SrPd6As4 (space group P-6m2, hexagonal)
functional: DFT-r2SCAN
remark: metallic, and in good metals electrons carry most of the heat
Pugh ratio (K/G): 4.48
longitudinal sound velocity: 4.30 km s⁻¹
shear sound velocity: 1.78 km s⁻¹
mean sound velocity v_m: 2.02 km s⁻¹
Debye characteristic temperature: 232 K
minimum lattice thermal conductivity: 0.65 W/(m K)